Formula, Symmetry, System, Method, Result
orthorhombic hafnium silicate, "Cmmm, #65", (100) in-plane biaxial strain of -2.4%, PBE, distance from silicon to the furthest atom in its first coordination sphere 1.846 angstrom; εzz (z normal to the (100) plane) 1.301 %
orthorhombic HfPtSi, "Pnma, #62", under uniaxial strain of -3% in the [001] direction, PBEsol, distance from silicon to the furthest atom in its first coordination sphere 2.825 angstrom; avg. transverse strain εT 0.934 %
monoclinic GeSi3O8, "C2, #5", (001) in-plane biaxial strain of +1.5%, PBE, distance from silicon to the furthest atom in its first coordination sphere 1.648 angstrom; εzz (z normal to the (001) plane) -0.045 %
monoclinic Sn2Si3Ge5, "Cm, #8", (100) in-plane biaxial strain of +2.4%, PBEsol, distance from silicon to the furthest atom in its first coordination sphere 2.607 angstrom; εzz (z normal to the (100) plane) -1.291 %
orthorhombic titanium monosilicide, "Cmmm, #65", under uniaxial strain of -2.4% in the [001] direction, PBEsol, distance from silicon to the furthest atom in its first coordination sphere 2.788 angstrom; avg. transverse strain εT 0.975 %
orthorhombic PtSi, Pnma, at 3 GPa, PBEsol, distance from silicon to the furthest atom in its first coordination sphere 2.837 angstrom; volumetric change -1.457 %
Ta3TiSi8, C222, -1.2% uniaxial strain along [010], r2SCAN, distance from silicon to the furthest atom in its first coordination sphere 3.222 angstrom; avg. transverse strain εT 0.447 %
orthorhombic SnSiO4, "Cmmm, #65", -, PBE, distance from silicon to the furthest atom in its first coordination sphere 1.883 angstrom
thortveitite (scandium disilicate), -, (001) in-plane biaxial strain of +2%, PBEsol, distance from silicon to the furthest atom in its first coordination sphere 1.645 angstrom; εzz (z normal to the (001) plane) -2.036 %
orthorhombic PtPd2Ni3Si3, "Amm2, #38", (010) in-plane biaxial strain of -1.6%, PBE, distance from silicon to the furthest atom in its first coordination sphere 2.567 angstrom; εzz (z normal to the (010) plane) 2.018 %
monoclinic Co6HfZr2Si6, "C2/m, #12", under uniaxial strain of +1.5% in the [100] direction, PBE, distance from silicon to the furthest atom in its first coordination sphere 2.379 angstrom; avg. transverse strain εT -0.393 %
orthorhombic tridymite (silica), "C222_1, #20", (001) in-plane biaxial strain of -2%, PBE, distance from silicon to the furthest atom in its first coordination sphere 1.626 angstrom; εzz (z normal to the (001) plane) 0.060 %
orthorhombic GeSiO4, "Cmmm, #65", under uniaxial strain of +2% in the [100] direction, r2SCAN, distance from silicon to the furthest atom in its first coordination sphere 1.836 angstrom; avg. transverse strain εT -0.240 %
monoclinic SnSi2O6, "C2, #5", under uniaxial strain of -1% in the [100] direction, LDA, distance from silicon to the furthest atom in its first coordination sphere 1.632 angstrom; avg. transverse strain εT 0.295 %
orthorhombic SiGe, "Pnma, #62", -, PBE, distance from silicon to the furthest atom in its first coordination sphere 2.442 angstrom
orthorhombic Co2PtSi6, "Immm, #71", (100) in-plane biaxial strain of -1.5%, PBEsol, distance from silicon to the furthest atom in its first coordination sphere 2.958 angstrom; εzz (z normal to the (100) plane) 1.437 %
monoclinic Pb2GeSi5, "Cm, #8", under uniaxial strain of -3% in the [010] direction, r2SCAN, distance from silicon to the furthest atom in its first coordination sphere 2.611 angstrom; avg. transverse strain εT 0.709 %
orthorhombic PbSiGe6, "Amm2, #38", under uniaxial strain of +0.8% in the [010] direction, PBE, distance from silicon to the furthest atom in its first coordination sphere 2.536 angstrom; avg. transverse strain εT -0.184 %
orthorhombic titanium orthosilicate, "Pmma, #51", (001) in-plane biaxial strain of +2.25%, PBE, distance from silicon to the furthest atom in its first coordination sphere 1.643 angstrom; εzz (z normal to the (001) plane) -3.287 %
Cr2SiO4, Fddd, -3% uniaxial strain along [001], PBE, distance from silicon to the furthest atom in its first coordination sphere 1.646 angstrom; avg. transverse strain εT 1.750 %
orthorhombic Si2GeSn, "Pmma, #51", -, LDA, distance from silicon to the furthest atom in its first coordination sphere 2.406 angstrom
monoclinic TiTaVSi6, "P2, #3", (100) in-plane biaxial strain of -1%, r2SCAN, distance from silicon to the furthest atom in its first coordination sphere 3.223 angstrom; εzz (z normal to the (100) plane) 0.331 %
monoclinic Ti2PtNiSi4, "Pm, #6", (010) in-plane biaxial strain of -0.5%, PBE, distance from silicon to the furthest atom in its first coordination sphere 2.983 angstrom; εzz (z normal to the (010) plane) 0.819 %
MnP-type nickel monosilicide, -, (001) in-plane biaxial strain of +1%, PBEsol, distance from silicon to the furthest atom in its first coordination sphere 2.690 angstrom; εzz (z normal to the (001) plane) -1.067 %